hole-induced peroxide defect (self-trapped holes, net charge +2) in amorphous In-Ga-Zn oxide of atomic ratio In:Ga:Zn = 1:3:6 by HISS (remark: a learned potential made the glass; not checked against measurements, and a related check on crystals missed) -> standard deviation of the (+2/0) charge transition level across sites at the top of the valence band 0.30 eV, standard deviation of the (+2/0) charge transition level above the VBM, across sites at the top of the valence band 0.34 eV
self-trapped holes (a peroxide at charge +2) in amorphous In-Ga-Zn oxide (In:Ga:Zn = 2:1:2) by r²SCAN (remark: a learned potential made the glass; not checked against measurements, and a related check on crystals missed) -> standard deviation of the (+2/0) charge transition level across sites at the top of the valence band 0.27 eV, standard deviation of the (+2/0) charge transition level above the VBM, across sites at the top of the valence band 0.30 eV